Computed values

Si–O bond hydrolysis of Si(CH3)3-OCH2CH3 in water, pure water, 3 explicit water molecules added, direct reaction, no adduct formed | DLPNO-CCSD(T)/CBS//B3LYP-D4 plus ωB97M-V/SMD solvation (remark: this method missed its lab check; the change with temperature is unreliable) | log10(k_Eyring/s⁻¹) per bond at 80 °C in pure water -12.2 | log10(k_Eyring/s⁻¹) per bond at 160 °C in pure water -9.3
3C-SiC in F-43m, cubic, Nb substitutional on C (Nb_C) | HSE06 + a hydrogenic model with r2SCAN's band mass (remark: less sure for a partly filled d or f shell) | (1+/0) level relative to the valence band maximum 2.19 eV | donor ionization energy (1+/0) 0.04 eV
ethylenediamine-mediated hydrolysis of the Si–O linkage in the SiO2 model compound Si(OSiH3)2(OH)-OSiH3 under aqueous conditions, associative attack at 1 molar etchant, with 3 more water molecules included explicitly | PBE0-D3(BJ)/SMD//B3LYP-D4 (remark: this method missed its lab check) | Gibbs free energy of association of the separated reactants into the reactant complex at 25 °C -4.4 kJ mol⁻¹ | free energy of TS1 (Si–O formation with H transfer) relative to the isolated reactants at 25 °C 48.0 kJ mol⁻¹ | relative free energy ΔG of the adduct IM1 at 25 °C (separated reactants taken as zero) 39.0 kJ mol⁻¹ | Gibbs free energy change from the separated reactants to the second intermediate, an adduct, at 25 °C 17.8 kJ mol⁻¹ | ΔG‡ for Si-O bond cleavage via TS3 measured from the separated reactants at 25 °C 47.8 kJ mol⁻¹ | relative Gibbs energy of the post-reaction complex (25 °C, separated reactants as zero) -4.9 kJ mol⁻¹
gaseous Hf(NMe2)3(OtBu) | PBE0-D3(BJ) | Hf-N bond distance, center to ligand 2.034 Å | Hf-O bond distance, center to ligand 1.927 Å | IAO net atomic charge on the central hafnium atom 1.41 e | Q_Bader of the central Hf 2.50 e
a Si dangling bond (backed by three Si) near the interface of SiO2 on Si0.75Ge0.25(001) strained to Si, 0.8 Å into the Si0.75Ge0.25 from interface 2, total charge 0, reaction: Si• + H2O → Si-OH + H | LC-ωPBE (remark: one path at one site in one model; the bonds that change differ from those named; the released atom ends up bonded, not free; not checked against measurements) | reverse energy barrier 1.04 eV
gas-phase reaction GeCl3I → GeCl3 + I | PBE0-D3(BJ) | reactant Ge-I distance to the leaving group 2.476 Å | sum of Wiberg-Mayer bond orders to the leaving ligand 0.97 | relaxed bond stiffness (inverse compliance) of the bond being cleaved 186 N/m | q_Bader(LG), reactant (LG = leaving group) -0.23 e | De to unrelaxed fragments 274 kJ mol⁻¹
reconstructed fluorinated rutile TiO2(110) surface bearing both bridging and terminal F, with 3.5 HF adsorbed per nm², surface unit cell of 1.15 nm² | r2SCAN+rVV10 (remark: a rebuilt layer, which a real surface needn't reach; sensitive to the slab's thickness) | ΔE_vac vs. the unmodified surface (referenced to the potential deep in the slab) -0.48 eV
pristine (0001) facet of α-phase Al2O3, surface Al atom (bonded to 3 O, and to Cl of the adsorbate; 0.4 Å above the adsorbate-free surface's top heavy atom) beside reacted Si2Cl6 (split into Cl5Si2 (on Al and O) and Cl (on Al)), adsorption density 0.73 nm⁻² | r2SCAN+rVV10 (remark: other products may be lower) | smallest bond length d(Al–O) 1.70 Å | Al-O bond length (max) 1.84 Å | Al(surface)-Cl(adsorbate) bond distance 2.26 Å
gas-phase reaction Ru(C2H5)Cp(CO) + SiF(OH)(OSiH3)2 → RuH(OSiF(OSiH3)2)(C2H5)Cp(CO), second reactant: a molecular model of a silanol beside a fluoride; surface modeled: silica | ωB97M-V//ωB97X-D3(BJ) (remark: not checked against measurements; a species has a lower, rearranged form) | heat of reaction ΔH at 298 K 18.3 kJ mol⁻¹ | reaction free energy ΔG at 100 °C and 1 bar 96.8 kJ mol⁻¹ | reaction free energy ΔG at 200 °C and 1 bar 118.5 kJ mol⁻¹ | reaction free energy ΔG at 300 °C and 1 bar 140.2 kJ mol⁻¹ | reaction free energy ΔG at 400 °C and 1 bar 161.9 kJ mol⁻¹
amorphous phase of In-Ga-Zn-O with 1:3:2 cation stoichiometry, O atom (neighbours Ga at 1.84 Å (which has 3 O), Ga at 1.89 Å (4 O), Zn at 2.01 Å (4 O); 1.87 Å from the defect) at an O vacancy holding one H (charge -1; as H on metal; the missing O was bonded to 3 Ga; nearest metals Ga at 1.4 Å, In at 2.1 Å, Zn at 2.4 Å, Ga at 3.3 Å and Ga at 3.4 Å) | HSE06 ΔSCF on r2SCAN geometries (remark: not checked against measurements; a learned potential made the glass; metals trap two of the electrons, and in HSE06 such forms are almost never as stable as charge +1; without the cell's charged background, about 0.2 eV higher per unit of positive charge) | ΔBE(O 1s) relative to the O mean in the defect-free film -0.51 eV
gas-phase dissociation SnH2I⁺ → SnH2⁺ (as loosely held pieces) + I | ωB97M-V//ωB97X-D3(BJ) (remark: not checked against measurements) | ΔE_diss(0 K) 1.80 eV
amorphous In-Ga-Zn oxide (In:Ga:Zn = 3:1:2), Zn atom (bonded to 4 O; 3.92 Å from the defect) at an O vacancy holding one H (charge +1; as H on metal; the missing O was bonded to 2 In and 2 Zn; nearest metals Zn at 1.9 Å, In at 2.1 Å, In at 2.9 Å, Zn at 3.1 Å and Ga at 3.1 Å) | r²SCAN (remark: not checked against measurements; a learned potential made the glass; without the cell's charged background, about 0.2 eV higher per unit of positive charge; with the core hole its sign may differ) | initial-state chemical shift of the Zn 1s binding energy from its mean in the defect-free film 0.31 eV | initial-state Zn 1s core-level shift (CLS) from the same atom's binding energy in the pristine structure 0.28 eV